Calculated properties

| Formula | Symmetry | System | Functional | Remark | Result |
|---|---|---|---|---|---|
| MnFeNi2 | Pmmm | +1.2% shear strain between [010] and [001] | MEAM (force field) | not the ground state | energy relative to the unstrained cell 0.407 meV/atom; shear stress 0.937 GPa |
| Ta₂Nb₂C₃Si | No. 160 | -0.75% uniaxial strain along [0001] | MACE-MPA-0 (machine-learned potential) | - | energy relative to the unstrained cell 0.463 meV/atom; uniaxial stress, positive in tension -1.520 GPa |